Computed values

Formula	Symmetry	System	Method	Result
cubic Zr6Ru7Ga16	Fm-3m, no. 225	-	r²SCAN	crystallographic density Dx 8.41 g/cc; energy above the convex hull of competing phases 64 meV/atom; cohesive energy Ec 4.78 eV/atom; density of states at the Fermi level 0.41 per eV per atom
olivine-type Cd2GeO4	Pnma	-	r²SCAN+rVV10	formation energy from the elements -1.6 eV/atom
triclinic Fe7Al12(001)	P-1, no. 2	-	r²SCAN	surface energy per unit area 1.8 J/m^2
trigonal NaMn3S6	P-3m1, no. 164	transition: Curie	r²SCAN linear response	spin-wave stiffness D from linear response 315 meV Å²
AuGaI4	P2/c	-	HSE06	theoretical VBM–CBM gap 2.6 eV
GeV2O6	P42/mnm	-	r²SCAN+U	formation energy from the elements -2.3 eV/atom
rhombohedral GdThBi2	R-3m, no. 166	-	r²SCAN	G 34 GPa; modulus of elasticity in tension 86 GPa
orthorhombic BaCdS2	Pnma, no. 62	-	HSE06	theoretical VBM–CBM gap 2.7 eV